We ran r²SCAN+rVV10 on initially clean Ru(10-10) after adsorption of 6.5 H atoms per nm² (A = 0.92 nm² per surface cell) (remark: from a provisional projection; its electronic state is in doubt; r2SCAN+rVV10's magnetism here may be an artefact) and found that its mean ICOHP of the intact back bonds to Ru before the modification (surface Ru bonded to 1 H of the added atoms) is -1.64 eV and its mean ICOHP of the intact back bonds to Ru after the modification (surface Ru bonded to 1 H of the added atoms) is -1.55 eV.